First-principles data

Crystal; Symmetry; Theory; Result
HfTi2N; No. 65; PBEsol, Reuss's bound at 300 K; Reuss-averaged bulk modulus at room temperature (PBEsol) 152 GPa
Cs3TlF4; No. 221; r2SCAN+rVV10; magnetization M 0.00 μB/atom
PbBeSiO4; No. 9; r2SCAN; "ρ_calc 5.91 g/cm3; signed distance to the hull of all other phases (positive above) 5 meV/atom; energy of cohesion 5.78 eV per atom"
Ba4OI3Cl3; No. 186; r2SCAN+rVV10; magnetization M 0.00 μB/atom